PdIr2S4 [Pnma] by r²SCAN → average QTAIM charge of Pd 0.37 e, average QTAIM charge of Ir 0.60 e, average QTAIM charge of S -0.40 e
Tl2TcCl2F4 [C2/m] by r²SCAN → Tc–F nearest-neighbor distance 1.94 Å, Tc–Cl nearest-neighbor distance 2.37 Å, Tl–F nearest-neighbor distance 2.86 Å
KCeCu2F8 [I422] by r²SCAN+U → per-atom electron population of the occupied K(3p) states 6.0, mean energy of the filled potassium 3p states measured from the valence band edge -12.49 eV, per-atom electron population of the occupied Ce(5d) states 0.9, mean energy of the filled cerium 5d states measured from the valence band edge -6.00 eV, per-atom electron population of the occupied Ce(4f) states 1.1, mean energy of the filled cerium 4f states measured from the valence band edge -0.58 eV
MgTi2V [P4/mmm, tetragonal] by r²SCAN → Ti–V nearest-neighbor distance 2.69 Å, Mg–Ti nearest-neighbor distance 3.04 Å